DFT results

formula & space group & method & result & experimental value \\
\hline
Th2Zn17-type Y$_2$Fe$_{17}$ & - & r2SCAN & elastic stiffness C11 231 GPa; elastic stiffness C12 90.3 GPa; elastic stiffness C13 92.2 GPa; elastic stiffness C33 233 GPa; elastic stiffness C44 77.5 GPa; elastic stiffness C14 -4.2 GPa & - \\
Zr$_2$V$_2$GeSi & P4mm & r2SCAN & elastic stiffness C11 196 GPa; elastic stiffness C12 150 GPa; elastic stiffness C13 73.8 GPa; elastic stiffness C33 312 GPa; elastic stiffness C44 106 GPa; elastic stiffness C66 154 GPa & - \\
EuIBr & Pnma & r²SCAN+rVV10 & elastic stiffness C11 54.5 GPa; elastic stiffness C12 27.2 GPa; elastic stiffness C13 20.5 GPa; elastic stiffness C22 45.8 GPa; elastic stiffness C23 30.6 GPa; elastic stiffness C33 56.8 GPa & - \\
CuCrV$_4$O$_{12}$ & C2 & r²SCAN+U & elastic stiffness C46 -3.7 GPa & - \\
C$_{30}$H$_{30}$Gd$_2$N$_2$O$_{16}$ & P$\bar{1}$ & r²SCAN+rVV10 & elastic stiffness C44 10.1 GPa; elastic stiffness C55 15.7 GPa; elastic stiffness C66 20.2 GPa; elastic stiffness C14 -1.7 GPa; elastic stiffness C15 -0.6 GPa; elastic stiffness C16 -12.4 GPa & - \\
CdI2-type TiCl2 & P-3m1 & r²SCAN+U+rVV10 & elastic stiffness C11 57.0 GPa; elastic stiffness C12 14.9 GPa; elastic stiffness C13 10.3 GPa; elastic stiffness C33 25.5 GPa; elastic stiffness C44 7.1 GPa; elastic stiffness C14 -3.4 GPa & - \\
Sr$_3$HfTi$_2$O$_9$ & P$\bar{3}$m1 & r2SCAN & elastic stiffness C11 331 GPa; elastic stiffness C12 107 GPa; elastic stiffness C13 112 GPa; elastic stiffness C33 316 GPa; elastic stiffness C44 120 GPa; elastic stiffness C14 -8.6 GPa & - \\
HfZr$_2$NiRh$_2$Al$_3$ & Amm2 & r2SCAN & elastic stiffness C11 189 GPa; elastic stiffness C12 144 GPa; elastic stiffness C13 141 GPa; elastic stiffness C22 236 GPa; elastic stiffness C23 97.9 GPa; elastic stiffness C33 237 GPa & - \\
CaP$_6$N$_{12}$H$_4$ & Cmce & r2SCAN & elastic stiffness C11 220 GPa; elastic stiffness C12 70.8 GPa; elastic stiffness C13 46.1 GPa; elastic stiffness C22 249 GPa; elastic stiffness C23 42.1 GPa; elastic stiffness C33 170 GPa & - \\
Au2SbTe & R-3m & r2SCAN & elastic stiffness C11 119 GPa; elastic stiffness C12 67.0 GPa; elastic stiffness C13 84.2 GPa; elastic stiffness C33 103 GPa; elastic stiffness C44 45.0 GPa; elastic stiffness C14 25.4 GPa & - \\
Ca3Co2Si4O14 & Cm & r²SCAN+U & elastic stiffness C44 20.5 GPa; elastic stiffness C55 18.5 GPa; elastic stiffness C66 29.2 GPa; elastic stiffness C15 -6.6 GPa; elastic stiffness C25 -2.7 GPa; elastic stiffness C35 7.6 GPa & - \\
Sr$_3$Ag$_3$Al & C2/m & r2SCAN & elastic stiffness C44 13.3 GPa; elastic stiffness C55 17.2 GPa; elastic stiffness C66 16.2 GPa; elastic stiffness C15 -3.5 GPa; elastic stiffness C25 2.9 GPa; elastic stiffness C35 -1.2 GPa & - \\
Bi$_3$SbS$_6$ & P2$_1$/m & r²SCAN+rVV10 & elastic stiffness C44 2.1 GPa; elastic stiffness C55 18.2 GPa; elastic stiffness C66 23.7 GPa; elastic stiffness C15 5.8 GPa; elastic stiffness C25 4.5 GPa; elastic stiffness C35 -3.3 GPa & - \\
Bi$_{12}$GeO$_{20}$ & I23 & r2SCAN & elastic stiffness C11 128 GPa; elastic stiffness C12 29.4 GPa; elastic stiffness C44 25.2 GPa & C11 = 128 GPa (point group 23, single crystal), C12 = 29.42 GPa (single crystal), C44 = 24.9 GPa (cubic, single crystal, 298 K) \\
ZnScAlO$_4$ & Imma & r2SCAN & elastic stiffness C11 303 GPa; elastic stiffness C12 83.7 GPa; elastic stiffness C13 134 GPa; elastic stiffness C22 324 GPa; elastic stiffness C23 146 GPa; elastic stiffness C33 273 GPa & - \\
Cs$_3$Fe$_2$S$_4$ & Pnma & r²SCAN+rVV10 & elastic stiffness C44 13.7 GPa; elastic stiffness C55 9.3 GPa; elastic stiffness C66 14.3 GPa & - \\